Calculated properties

Crystal; Space group; System; Theory; Remark; Result
GaAl7Ca2; C222, orthorhombic; -; DFT-LDA; -; density of states N(E) averaged over approximately EF ± 0.4 eV 0.335 states/eV per atom
GaSc3CN; P-3m1, trigonal; Hf at the Sc position (next to 3 C), 1/18 substitution; r2SCAN meta-GGA; -; density of states N(E) averaged over approximately EF ± 0.4 eV 0.515 states/eV per atom
Ta2Y5O12; C2/m, monoclinic; -; r2SCAN meta-GGA; -; calculated energy gap 0.00 eV
CuHg2GaTe4; I-42m; -; PBEsol+D3(BJ); -; calculated energy gap 0.00 eV
Ga2ZnAu2; P-3m1, trigonal; -; GGA-PBEsol; -; ΔHf -0.19 eV per atom
CrPdO4(1 0 0) slab; I41md, tetragonal; d_slab = 9.5 Å; HSE06 hybrid DFT; -; valence band maximum below the vacuum level 7.21 eV
Ga2Au2Y; I4/mmm, tetragonal; Zn at the Ga position, 1/10 substitution; GGA-PBEsol; -; density of states N(E) averaged over approximately EF ± 0.4 eV 0.446 states/eV per atom
BiSnRb; P63mc, hexagonal; neutral Rb vacancy, 24-atom simulation cell, with respect to the elemental phases; HSE06 hybrid DFT; doubtful: it includes the strain energy of another functional's geometry; energy of formation 1.61 eV
HfSe3; P21/m; Pb substituting for Se (site 2 of 3), 1 in 24; rVV10; -; density of states N(E) averaged over approximately EF ± 0.4 eV 0.136 states/eV per atom
Rh6VZr; P4/mmm, tetragonal; neutral Zr antisite on the vanadium site, 32-atom simulation cell, with respect to the elemental phases; r2SCAN meta-GGA; -; energy of formation -1.07 eV
In2HgSe2Te2; C2, monoclinic; Ga at the In position (site 1 of 2), 1/10 substitution; HSE06 hybrid DFT; -; "calculated max. energy gap near EF 1.281 eV; calculated occupied-unoccupied gap 1.281 eV"
ZnPd3Mg2; P4/mmm, tetragonal; -; HSE06 hybrid DFT; -; calculated energy gap 0.00 eV